First-principles data

rhombohedral ordered K0.5Na0.5Ta0.5Nb0.5O3 (#160) by optB86b-vdW (remark: doubtful: it includes the strain energy of another functional's geometry) → mixing enthalpy with respect to R3m K2TaNbO6 and R3m Na2TaNbO6 2.983 meV per atom